First-principles data

- Sr5Co2N4 [P4/ncc], (100) surface, ending in half a plane of Sr over SrN, from the bulk band edges: DFT (r2SCAN) conduction band minimum below the vacuum level 2.2 eV
- beryllium diphosphide (BeP2) [C2/c, No. 15], (001) facet, top layer BeP, then 2 P, from the bulk band edges: hybrid DFT (HSE06) conduction band minimum below the vacuum level 3.7 eV
- PbC2O4·2H2O (010) [Pnma, No. 62], top layer 2 O, then CH2, from the bulk band edges: r2SCAN+rVV10 conduction band minimum below the vacuum level 3.7 eV
- ZrSnF6 [P2/c], (011) surface, ending in F over F and ZrF, from the bulk band edges: hybrid DFT (HSE06) conduction band minimum below the vacuum level 3.0 eV
- In3GaP4 [P-43m], (210) surface, ending in half a plane of InGa over P, from the bulk band edges: DFT (r2SCAN) conduction band minimum below the vacuum level 4.0 eV
- Ba2Ti3O8 [C2/m], (31-1) surface, ending in O over O and Ti, from the bulk band edges: hybrid DFT (HSE06) conduction band minimum below the vacuum level 2.3 eV
- strontium gallate (SrGa2O4) [P21/c, No. 14], (010) facet, top layer O, then 2 O, from the bulk band edges: hybrid DFT (HSE06) conduction band minimum below the vacuum level 3.5 eV
- melilite-type Be2LiNa2F7 (100), top layer F, then Na, from the bulk band edges: DFT (r2SCAN) conduction band minimum below the vacuum level 1.7 eV
- Ru3TiBa4O12 (01-12) [R-3m, No. 166], top layer BaO2, then O, from the bulk band edges: hybrid DFT (HSE06) conduction band minimum below the vacuum level 3.7 eV
- AgNbO3 [Pm-3m], (210) surface, ending in half a plane of AgO over NbO2, from the bulk band edges: hybrid DFT (HSE06) conduction band minimum below the vacuum level 4.2 eV
- AlIn2N3 (110) [Cmc21, No. 36], top layer N, then In, from the bulk band edges: hybrid DFT (HSE06) conduction band minimum below the vacuum level 4.0 eV
- cesium nonachlorodithallate(III) (Cs3Tl2Cl9) [R-3c, No. 167], (11-20) facet, top layer 2 Cl, then 2 Cs, from the bulk band edges: hybrid DFT (HSE06) conduction band minimum below the vacuum level 3.9 eV
- Sr2Cu3O4Cl2 [I4/mmm], (103) surface, ending in Cu over O2Cl, from the bulk band edges: hybrid DFT (HSE06) conduction band minimum below the vacuum level 2.7 eV
- MgF2 [Pa-3], (111) surface, ending in 3 F over Mg4F2, from the bulk band edges: DFT (r2SCAN) conduction band minimum below the vacuum level 1.9 eV
- AgNb3O8 [Ibam], (101) surface, ending in half a plane of O over 2 O, from the bulk band edges: DFT (r2SCAN) conduction band minimum below the vacuum level 5.0 eV
- InLaTeO6 (10-10) [P-31c, No. 163], top layer In (out of InTeO2), then 2 O, TeO2 (out of InTeO2) and 2 O, from the bulk band edges: hybrid DFT (HSE06) conduction band minimum below the vacuum level 2.4 eV